Calculated properties

PET-OMAD-S (machine-learned potential) run on Ag₆Cd₂HgS₆Se₆Sn₃ (space group #1) finished: transverse speed of sound in a polycrystal = 1.530 km/s, elastic Debye temperature = 174.8 K
PET-OMat-S (machine-learned potential) run on Al₉CoNi₅ (space group #146) finished: transverse speed of sound in a polycrystal = 4.110 km/s, elastic Debye temperature = 566.4 K
PET-OMat-S (machine-learned potential) run on RbCaVI2Cl4 (space group C2) finished: transverse speed of sound in a polycrystal = 1.271 km/s, elastic Debye temperature = 128.4 K
GGA-PBEsol run on Ga₂SSeTe (space group #8) finished: transverse speed of sound in a polycrystal = 1.945 km/s, elastic Debye temperature = 217.8 K